| Crystal | Case | Theory | Remark | Result |
|---|---|---|---|---|
| bare Pt(111) | surface Pt atom (bonded to 9 Pt, and to C of the adsorbate; 0.1 Å above the adsorbate-free surface's top heavy atom) beside intact adsorbed hexafluoroacetylacetone (enol), coverage 0.94 per nm² | PBEsol ΔSCF on r2SCAN+rVV10 geometries | its lab check passed, but had no case like this | Pt 4f7/2 BE (vs. E_F, one-point calibration to experiment) 71.34 eV; platinum 4f7/2 core-electron binding energy shift (ΔCEBE) from the same level in the substrate 0.27 eV |
| Ru(0001), with a quarter layer of O in hcp hollows (2×2) | Pt atom (bonded to 4 C, and to 3 Ru of the surface) of intact adsorbed Pt(MeCp)Me3, coverage 0.99 per nm² | PBEsol ΔSCF on r2SCAN+rVV10 geometries | its lab check passed, but had no case like this; partly dissociated, with a bond stretched by over 18%; its calibration, in a metal, may not carry over; less sure for a transition metal in a compound | Pt 4f7/2 BE (vs. E_F, one-point calibration to experiment) 72.08 eV |